{"compound": "InGaZnO4 (amorphous, quench rate = 3 K/ps)", "system": "Ga atom (bonded to 4 O at 1.83 to 1.91 Å), defect-free, melt-quenched sample 3", "method": "r2SCAN meta-GGA", "remark": "such values missed their lab check; a learned potential made the glass", "C_Q(⁷¹Ga) [MHz]": -10.6, "asymmetry ηQ of the quadrupole coupling tensor": 0.89}
{"compound": "a free-standing (010) film of 6 cation layers cut from monoclinic (P21/c) ZrO2", "system": "with 2 NH3 taken up on each face per 27 Å² cell", "method": "PBEsol on r²SCAN+rVV10 geometries", "remark": "not checked against measurements; sensitive to the arrangement of H", "absolute value of the vacuum-level discontinuity across the film [eV]": 0.01}
{"compound": "Rh (metallic rhodium)", "space_group": "Fm-3m", "system": "freestanding 1.14-nm-thick (100)-oriented thin film, 6 atomic planes, ordered array of 6.9 O adatoms per nm² on the upper surface", "method": "PBEsol on rescaled r²SCAN geometries", "remark": "this method missed its lab check on elements' work functions", "work function Φ averaged over both faces [eV]": 5.47}
{"compound": "reaction Ru(cod)(CO)3(g) + 19 H2O(g) → Ru(s) + 11 CO2(g) + 25 H2(g)", "system": "cod: 1,5-cyclooctadiene", "method": "ωB97M(2) with measured sublimation enthalpies", "remark": "the same calculation in ωB97M-V missed its lab check", "ΔH_298K for the reaction [eV]": 6.96}
{"compound": "gas-phase dissociative ionization e⁻ + ZnEt(SMe) → ZnEt + SMe⁺ + 2 e⁻", "method": "r²SCAN-D4//ωB97X-D3(BJ)", "remark": "not checked against measurements", "thermochemical onset at 0 K [eV]": 12.31}
{"compound": "α-cristobalite SiO2(101) with 4.9 single silanols per nm²", "system": "reaction O-H* + AlMe3 → O-AlMe2* + CH4 (first ligand exchange), 1.63 nm² cell", "method": "rev-vdW-DF2//r²SCAN+rVV10", "remark": "not checked against measurements", "binding energy before reaction (negative if bound) [eV]": -0.93, "reaction energy with both reactants and products at infinite separation [eV]": -2.29, "energy of the separated products relative to the separated reactants, at the best site found [eV]": -2.52, "reaction energy ΔE, separated reactants → adsorbed products (before desorption) [eV]": -2.43, "desorption energy of the gas-phase product [eV]": 0.14}
{"compound": "gaseous SnHI", "system": "name: hydridoiodotin", "method": "ωB97M-V//ωB97X-D3(BJ)", "I 5p contribution to the orbital from which the electron is removed in vertical ionisation [%]": 44, "Sn 5p contribution to the orbital from which the electron is removed in vertical ionisation [%]": 26, "Sn 5s contribution to the orbital from which the electron is removed in vertical ionisation [%]": 15, "H 1s contribution to the orbital from which the electron is removed in vertical ionisation [%]": 14, "root-mean-square radius of the orbital emptied on vertical ionisation [angstrom]": 2.2}
{"compound": "TiAl (titanium aluminide)", "space_group": "P4/mmm", "system": "one F atom captured by the Ti monovacancy, 4-fold Ti-coordinated F, one Al atom transferred from the Al to the Ti sublattice", "method": "r2SCAN meta-GGA", "remark": "run without spin, though r2SCAN would give the crystal moments; rough, from a coarse k-mesh", "Ω_rel [Å3]": -2.2}